| compound | case | functional | remark | defect charge q stable over the whole Si<sub>0.75</sub>Ge<sub>0.25</sub> bandgap [e] |
|---|---|---|---|---|
| V_O near the interface of SiO<sub>2</sub> on Si<sub>0.75</sub>Ge<sub>0.25</sub>(110), Si<sub>0.75</sub>Ge<sub>0.25</sub> lattice-matched in plane to Si | z = 2.6 Å into a-SiO<sub>2</sub> (z = 0 at interface 2), bonding neighbors: 2 Si | TASK | one site in one model; shallow levels aren't counted | 0.00 |